First-principles data

Q: What does r2SCAN+rVV10 give for a surface O atom (bonded to 2 Ti, and to Mg of the adsorbate; level with the adsorbate-free surface's top heavy atom; one of 2 alike) beside intact adsorbed MgCp2 on clean anatase TiO2(101) (at a coverage of 0.86/nm²) (remark: partly dissociated, with a bond stretched by over 18%)?
A: The smallest bonded O–Ti distance is 1.87 Å, the largest bond length d(O–Ti) is 1.93 Å and the interatomic distance of the O-Mg bond (substrate to adsorbate) is 1.98 Å.